Crystal	Symmetry	System	Method	Remark	Result
BaCuSn	Imm2	-	DFT-HSE06	-	calculated Eg 0.00 eV
Rb₃LuBrCl₅	#1	-	DFT-PBEsol	doubtful	hole conductivity effective mass (directional harmonic mean) 4.319 m_0
Cd₂ZnS₂Te	#156	-	DFT-PBEsol	-	C44 15.64 GPa; isotropic Poisson ratio (VRH) 0.355; isotropic aggregate VP 3.876 km/s; transverse elastic wave velocity in the polycrystal 1.837 km/s; Debye temperature from elastic constants 208.2 K
Ca₆SeS₅	#12	-	PET-OMAD-S (machine-learned potential)	-	Debye temperature from elastic constants 425.3 K
Al₃NAs₂	#119	at 8 GPa	DFT-r2SCAN	-	relative volume change -6.839 %
NaNbS₂	#187	-	DFT-PBEsol	-	E_f -1.30 eV/atom
AlIn₄P₄Sb	#1	-	DFT-r2SCAN	-	me* 0.09 m_0
CsKAg₂O₄	#5	-	HISS+SOC	-	transverse elastic wave velocity in the polycrystal 1.443 km/s; Debye temperature from elastic constants 168.7 K
MnGaGe	P4/nmm	-2.4% uniaxial strain along [100]	BEEF-vdW	doubtful	volume per atom 15.3 Å³ per atom
PbSi₃C₃Sn	#6	-	rSCAN	-	electronic density of states near the Fermi level (within about 0.2 eV) 0.287 states/eV per atom
chalcopyrite copper indium disulfide	#122	+2% biaxial strain in the (001) plane	DFT-PBEsol	-	lowest optical phonon frequency at Γ (imaginary shown as negative) 72.41 cm-1
GaAl₂As₃	#20	-	GW (G₀W₀@PBE)	-	calculated Eg 1.82 eV
Rb₂CuAuO₄	#38	-	r2SCAN+D3(BJ)	-	volume per atom 20.1 Å³ per atom
Pb3Sn2Se2Te3	R3m	-	DFT-PBEsol	-	modulus of rigidity (Hill average) 29.29 GPa; Young's modulus (Voigt–Reuss–Hill average) 73.23 GPa; C11 86.42 GPa; C12 22.88 GPa; C13 37.74 GPa; C33 70.25 GPa
AgNaSn2Cl6	R3	-	DFT-r2SCAN	-	lowest optical phonon frequency at Γ (imaginary shown as negative) 39.38 cm-1; ε∞ (isotropic average) 3.341; long-wavelength refractive index n∞ averaged over polarisation directions 1.828; birefringence Δn (ne − no) -0.041
AuPd2Al4	Cmmm	-	DFT-r2SCAN	-	electronic density of states near the Fermi level (within about 0.2 eV) 0.263 states/eV per atom